We ran r²SCAN on Ru-99 Mossbauer data on monoclinic La4RuPd (C2/c) and found that its Ru Mössbauer isomer shift with respect to ruthenium metal is 0.34 mm/s, its quadrupolar coupling constant at the Ru nucleus is 0.16 mm/s, its Vzz(Ru) is 2.10 ×10²¹ V/m² and its asymmetry parameter η of the Ru EFG tensor is 0.54.
We ran r²SCAN on Ru-99 Mossbauer data on tetragonal Y2MgRuC (P4/mmm) and found that its Ru Mössbauer isomer shift with respect to ruthenium metal is -0.05 mm/s, its quadrupolar coupling constant at the Ru nucleus is -1.70 mm/s, its Vzz(Ru) is -21.9 ×10²¹ V/m² and its asymmetry parameter η of the Ru EFG tensor is 0.00.
We ran r²SCAN on the 99Ru Mössbauer spectrum of La6CoRu (R-3) and found that its Ru Mössbauer isomer shift with respect to ruthenium metal is 0.39 mm/s, its quadrupolar coupling constant at the Ru nucleus is 0.03 mm/s, its Vzz(Ru) is 0.42 ×10²¹ V/m² and its asymmetry parameter η of the Ru EFG tensor is 0.00.
When Ru-99 Mossbauer data on orthorhombic Tb2RuB6 (Pbam) is calculated with r²SCAN, the Ru Mössbauer isomer shift with respect to ruthenium metal is -0.25 mm/s, the quadrupolar coupling constant at the Ru nucleus is -0.24 mm/s, the Vzz(Ru) is -3.10 ×10²¹ V/m² and the asymmetry parameter η of the Ru EFG tensor is 0.28.
We ran r²SCAN on Ru-99 Mossbauer data on orthorhombic SrRuIn4 (Pmma) and found that its Ru Mössbauer isomer shift with respect to ruthenium metal is -0.57 mm/s, its quadrupolar coupling constant at the Ru nucleus is 0.16 mm/s, its Vzz(Ru) is 2.03 ×10²¹ V/m² and its asymmetry parameter η of the Ru EFG tensor is 0.92.
When Ru-99 Mossbauer data on orthorhombic SrRu2Al10 (Cmcm) is calculated with r²SCAN, the Ru Mössbauer isomer shift with respect to ruthenium metal is -0.35 mm/s, the quadrupolar coupling constant at the Ru nucleus is 0.28 mm/s, the Vzz(Ru) is 3.57 ×10²¹ V/m² and the asymmetry parameter η of the Ru EFG tensor is 0.67.
When Ru-99 Mossbauer data on tetragonal BaCaRu2Ge2 (P4mm) is calculated with r²SCAN, the Ru Mössbauer isomer shift with respect to ruthenium metal is -0.47 mm/s, the quadrupolar coupling constant at the Ru nucleus is 0.57 mm/s, the Vzz(Ru) is 7.38 ×10²¹ V/m² and the asymmetry parameter η of the Ru EFG tensor is 0.09.
We ran r²SCAN on the 99Ru Mössbauer spectrum of Sc2MgRu (P4/mmm) and found that its Ru Mössbauer isomer shift with respect to ruthenium metal is -0.01 mm/s, its quadrupolar coupling constant at the Ru nucleus is 0.43 mm/s, its Vzz(Ru) is 5.59 ×10²¹ V/m² and its asymmetry parameter η of the Ru EFG tensor is 0.00.
When Ru-99 Mossbauer data on cubic TiRuRhGa (F-43m) is calculated with r²SCAN, the Ru Mössbauer isomer shift with respect to ruthenium metal is -0.42 mm/s and the quadrupolar coupling constant at the Ru nucleus is 0.00 mm/s.
We ran r²SCAN on Ru-99 Mossbauer data on tetragonal LaRuIn5 (P4/mmm) and found that its Ru Mössbauer isomer shift with respect to ruthenium metal is -0.59 mm/s and its quadrupolar coupling constant at the Ru nucleus is -0.01 mm/s.
When the 99Ru Mössbauer spectrum of La5Ru2Au2 (Cmce) is calculated with r²SCAN, the Ru Mössbauer isomer shift with respect to ruthenium metal is 0.13 mm/s, the quadrupolar coupling constant at the Ru nucleus is -0.32 mm/s, the Vzz(Ru) is -4.07 ×10²¹ V/m² and the asymmetry parameter η of the Ru EFG tensor is 0.62.
When Ru-99 Mossbauer data on monoclinic La2NiRu (P21/m) is calculated with r²SCAN, the Ru Mössbauer isomer shift with respect to ruthenium metal is 0.09 mm/s, the quadrupolar coupling constant at the Ru nucleus is 0.46 mm/s, the Vzz(Ru) is 5.98 ×10²¹ V/m² and the asymmetry parameter η of the Ru EFG tensor is 0.87.